{"formula": "orthorhombic SrMgPd", "sg": "Pnma", "xc": "PET-MAD-S 1.6 (machine-learned potential)", "K0 [GPa]": 43}
{"formula": "monoclinic K2CaBr4", "sg": "C2/m", "xc": "PBEsol", "K0 [GPa]": 14}
{"formula": "tetragonal MgGa2SnAs4", "sg": "I-42m", "xc": "PBEsol", "K0 [GPa]": 60}
{"formula": "rhombohedral MgHf2C", "sg": "R3m", "xc": "PET-MAD-S 1.6 (machine-learned potential)", "K0 [GPa]": 84}
{"formula": "La3Pd4Ga4", "sg": "Immm", "xc": "PET-MAD-S 1.6 (machine-learned potential)", "remark": "doubtful: it relaxed to a cell whose proportions differ from the given one's by over 8%", "K0 [GPa]": 78}
{"formula": "rhombohedral AuBi2As", "sg": "R3m", "xc": "PET-OMAD-S (machine-learned potential)", "K0 [GPa]": 66}
{"formula": "trigonal InBPSb", "sg": "P3m1", "xc": "PET-OMAD-S (machine-learned potential)", "K0 [GPa]": 74}
{"formula": "orthorhombic Ag2GeSeTe2", "sg": "Cmc21", "xc": "PET-OMAD-S (machine-learned potential)", "K0 [GPa]": 45}
{"formula": "cubic NbCo4Ag", "sg": "F-43m", "xc": "PBEsol", "K0 [GPa]": 214}
{"formula": "Au3In4Bi3", "sg": "P3m1", "xc": "PET-MAD-S 1.6 (machine-learned potential)", "K0 [GPa]": 54}
{"formula": "orthorhombic Ca2IrRhAl", "sg": "Imm2", "xc": "r²SCAN", "K0 [GPa]": 91}
{"formula": "hexagonal Sr3Ca3Sn2Si", "sg": "P-62c", "xc": "PET-MAD-S 1.6 (machine-learned potential)", "K0 [GPa]": 32}